Simulation summary

crystal; symmetry; theory; ω_p,min over all directions [eV]; intraband plasma frequency maximised over crystal directions [eV]; √⟨v_F²⟩ [10⁵ m/s]; ρλ product [10⁻¹⁶ Ω m²]; resistivity–mean free path product along the most favorable axis [10⁻¹⁶ Ω m²]; (ρλ)_max (worst axis) [10⁻¹⁶ Ω m²]
SmAu2Ge2; I4/mmm, #139; r2SCAN; 5.05; 5.47; 9.22; 17.1; 15.0; 18.4
NpRh2Si2; I4/mmm; r2SCAN; 2.94; 3.85; 3.35; 17.0; 13.5; 19.5
LaRhSi; P4/nmm, #129; r²SCAN+rVV10; 2.78; 3.19; 3.36; 22.0; 20.6; 22.8